Compound & Symmetry & Case & Theory & Remark & Result \\
\hline
TiW & Cmmm & +0.8% equibiaxial strain in (010) & PBE+SOC & - & density of states within about 0.2 eV of the Fermi energy 1.401 states/eV per atom; mean carrier speed at the Fermi energy 3.754 10⁵ m/s \\
PtPdGeSi & P21/m & +1% biaxial strain in the (001) plane, other dimensions held & PBE & - & density of states within about 0.2 eV of the Fermi energy 0.287 states/eV per atom; E$_{strain}$ 2.902 meV/atom; avg. in-plane stress (+ = tension) 3.000 GPa \\
Ge3Si & P-4m2 & - & PBE & doubtful: the gap is so narrow that the bands may be crossed or inverted & calculated electronic band gap 0.14 eV \\
ZrNi$_{3}$Si$_{8}$ & C222 & - & LDA & - & density of states within about 0.4 eV of the Fermi energy 0.481 states/eV per atom \\